Calculated properties

* V3Cu (Pm-3n), Cr substituting for V, 1 in 24: DFT (PBEsol) a-axis length 4.642 Å, average of the 14 shortest interatomic distances from the doping site 2.683 Å, relative change in mean atomic volume -0.472 %
* monoclinic Ni₈Co₄Fe (C2/m, monoclinic): AM05 total magnetic moment per atom 1.11 μ_B/atom
* tetragonal TlCs₂Cl₅ (I4mm, tetragonal), neutral Cl vacancy (1-fold site), 32-atom cell, from the pure elements: BEEF-vdW (remark: doubtful: it includes the strain energy of another functional's geometry) formation energy 1.44 eV
* PtTeSe4 (P-1), sheet, 2 layers: rVV10 ionization potential (IP) 5.22 eV
* Sc2Mn2CSi2 (I4/mmm), (100) surface, 5.7 Å film: PET-OMat-S (machine-learned potential) surface energy 1.64 J/m²
* monoclinic Sn₄Zr₂S₅ClSe₆ (Cm, monoclinic), far pair: PET-MAD-S 1.6+D3(BJ) (machine-learned potential) pair binding energy (negative = bound) 0.298 eV
* BaCu2Sb2Se6 (P-1), (010) surface, 20.4 Å film: DFT (PBEsol) ionization potential (IP) 5.30 eV
* tetragonal MoHfSb (I4/mmm, tetragonal), substitutional Re impurity at the Mo site, 25% Re: r2SCAN meta-GGA DOS near E_F (about ±0.4 eV) 0.426 states/eV per atom
* K3ZrNb2O9 (P-3m1), neutral N interstitial, 30-atom cell: r2SCAN meta-GGA largest atomic shift in the host crystal 0.404 Å
* YIrZn4 (F-43m), neutral Ir vacancy, 24-atom cell, from the pure elements: r2SCAN meta-GGA (remark: doubtful) formation energy 2.94 eV
* tetragonal AuPd₄Ba₂Ge₃ (P-4m2, tetragonal), substitutional Hg impurity at the Au site, 1 in 4: DFT (PBEsol) substitution energy E_sub -0.12 eV
* NbPt6Ni2, (100) film, about 11 Å thick (on the ordered crystal's own axes): optB88-vdW WF 5.02 eV
* rhombohedral NiRu₃Y₂ (R-3m, rhombohedral): r2SCAN meta-GGA a-axis length 5.218 Å, unit cell dimension c 13.00 Å, theoretical density 8.768 g/cm3, avg. NN distance r_NN 2.764 Å, average distance between Y and its 16 nearest neighbours 3.112 Å
* (100) monoclinic ordered PdSe₀.₅S₁.₅ surface (P2₁, monoclinic), 11.5 Å film: r2SCAN meta-GGA CBM depth below vacuum 4.66 eV
* monoclinic ordered Zr₀.₅Ti₀.₅VMo₂N₄ (C2/m, monoclinic): PBEsol+DMFT largest local d moment surviving at long times in the paramagnet 0.279 μB, maximum equal-time d-shell moment 1.739 μB, quasiparticle mass enhancement 1/Z 1.248
* (010) orthorhombic Pd₂Se₃ surface (Pbcn, orthorhombic), 13.0 Å film: r2SCAN+SOC (remark: doubtful: it includes the strain energy of another functional's geometry) surface energy 0.61 J/m²
* IrPd2Zn5 (I4/mmm), neutral Ir vacancy, 32-atom cell: r2SCAN meta-GGA average outward movement of the atoms coordinating the defect site 0.029 Å, largest atomic shift in the host crystal 0.074 Å
* rhombohedral Rh₃Ca₂As (R-3m, rhombohedral): r2SCAN meta-GGA DOS near E_F (about ±0.4 eV) 0.501 states/eV per atom
* Ir, (0001) film, about 13 Å thick: HISS+SOC calculated bandgap 0.00 eV
* monoclinic ordered FrAg₂CuTe₀.₅S₁.₅ (Cm, monoclinic): HSE06 hybrid DFT enthalpy of mixing ΔH_mix from the C2/m end members FrAg₂CuTe₂ and FrAg₂CuS₂ 5.702 meV per atom
* monoclinic Al₂Cu₉Sr₃ (C2/m, monoclinic), substitutional Zn impurity at the Cu site (4-fold site), 1 in 18: r2SCAN meta-GGA substitution energy E_sub -0.28 eV
* NiWO4 (P2/c), (010) surface, 11.2 Å film: PBEsol+DMFT (remark: not the ground state) largest local d moment surviving at long times in the paramagnet 1.882 μB, maximum equal-time d-shell moment 1.918 μB
* ScBiSe3 (Cm): r2SCAN+D3(BJ)-ATM calculated bandgap 1.50 eV
* TiNiAl2, (001) film, about 12 Å thick (on the ordered crystal's own axes), with Ag for the outermost Al: HSE06 hybrid DFT calculated bandgap 0.00 eV
* monoclinic Sn₃Co₄Hf₈Sb (Cm, monoclinic): DFT (PBEsol) DOS near E_F (about ±0.4 eV) 0.775 states/eV per atom, enthalpy of mixing ΔH_mix from the P21/m end members Hf₂CoSn and Hf₂CoSb 1.350 meV per atom
* (100) orthorhombic ZnPt₅Mn₂ surface (Pbam, orthorhombic), 8.1 Å film: r2SCAN meta-GGA DOS near E_F (about ±0.2 eV) 0.595 states/eV per atom, near-E_F spin polarization -11.57 %, maximum site-projected spin moment 4.338 μB
* (001) monoclinic Cu₃Ag₄ surface (C2/m, monoclinic), 15.1 Å film: SevenNet-0 (machine-learned potential) surface energy 0.76 J/m²
* (100) tetragonal FeGe₂ surface (I4/mcm, tetragonal), 11.6 Å film: DFT (PBEsol) total magnetic moment per atom 0.34 μ_B/atom
* orthorhombic RuY₃Ba (Pmma, orthorhombic): r2SCAN+SOC average volume per atom 33.7 Å³ per atom
* MoSi2-type PdTi₂: HSE06 hybrid DFT calculated bandgap 0.00 eV
* GeSi11 (R3), neutral H interstitial, 48-atom cell, Si-rich: r2SCAN meta-GGA formation energy 1.70 eV
* (111) cubic In₂Ni₆C surface (Fm-3m, cubic), 8.6 Å film: HISS (remark: doubtful: it includes the strain energy of another functional's geometry) surface energy 1.63 J/m²